DFT results

crystal & symmetry & functional & remark & result \\
\hline
PbGeO$_4$ & Pnc2, #30 & PBEsol & - & Γ-point frequency of the computational cell's topmost phonon branch 689.1 1/cm; energy of mixing ΔE$_{mix}$ (reference states: PbO$_2$ and GeO$_2$, both in space group Pbcn) 70.45 meV atom⁻¹; G$_H$ 39.80 GPa; VRH-averaged elastic modulus E 110.5 GPa; VRH Poisson's ratio 0.389; longitudinal wave speed c$_L$ in a polycrystal 5.117 km s⁻¹ \\
Mg$_3$SiTe & Pm$\bar{3}$m, #221 & r²SCAN & - & Γ-point frequency of the computational cell's topmost phonon branch 468.4 1/cm \\
AlAgCu$_3$Ti & Amm2, #38 & EAM (force field) & - & Γ-point frequency of the computational cell's topmost phonon branch 266.2 1/cm; energy of mixing ΔE$_{mix}$ (reference states: TiCu$_4$Al and TiAg$_4$Al, both in space group Cmmm) 30.95 meV atom⁻¹ \\
Rb$_3$CsTe$_2$Cl$_8$Br$_4$ & P$\bar{4}$m2, #115 & PET-MAD-S 1.6 (machine-learned potential) & - & Γ-point frequency of the computational cell's topmost phonon branch 278.4 1/cm; energy of mixing ΔE$_{mix}$ (reference states: Cs$_2$TeCl$_4$Br$_2$ and Rb$_2$TeCl$_4$Br$_2$, both in space group I4/mmm) 0.729 meV atom⁻¹ \\
PdNi$_2$Co$_2$Si$_{10}$ & Imm2, #44 & GFN1-xTB (tight binding) & - & Γ-point frequency of the computational cell's topmost phonon branch 375.9 1/cm \\
Bi$_3$Ag$_4$Li$_2$Rb$_6$Sb & Cm, #8 & MACE-MPA-0 (machine-learned potential) & doubtful: it relaxed to a cell whose proportions differ from the given one's by over 8% & Γ-point frequency of the computational cell's topmost phonon branch 210.4 1/cm; energy of mixing ΔE$_{mix}$ (reference states: Rb$_3$LiAg$_2$Bi$_2$ and Rb$_3$LiAg$_2$Sb$_2$, both in space group Pm) 0.450 meV atom⁻¹ \\
PbZr$_2$Sr$_2$BaO$_9$ & P3m1, #156 & MACE-MPA-0 (machine-learned potential) & - & Γ-point frequency of the computational cell's topmost phonon branch 749.6 1/cm \\
In2S5 & C2/m & SevenNet-l3i5+D3(BJ) (machine-learned potential) & - & Γ-point frequency of the computational cell's topmost phonon branch 369.7 1/cm \\
Ni4Cu4AlIn5 & Amm2 & PET-OMat-S (machine-learned potential) & - & Γ-point frequency of the computational cell's topmost phonon branch 238.2 1/cm; energy of mixing ΔE$_{mix}$ (reference states: Ni$_2$Cu$_2$Al$_3$ and Ni$_2$Cu$_2$In$_3$, both in space group I4mm) 23.52 meV atom⁻¹ \\
Cs$_4$Cl$_3$F & Pm$\bar{3}$m, #221 & PBEsol & - & Γ-point frequency of the computational cell's topmost phonon branch 122.7 1/cm \\
AuAgLa$_6$O$_{12}$ & C2/m, #12 & SevenNet-0 (machine-learned potential) & - & Γ-point frequency of the computational cell's topmost phonon branch 549.5 1/cm \\
Al$_4$LuLa$_3$O$_{12}$ & Im$\bar{3}$m, #229 & PBEsol & - & Γ-point frequency of the computational cell's topmost phonon branch 764.6 1/cm \\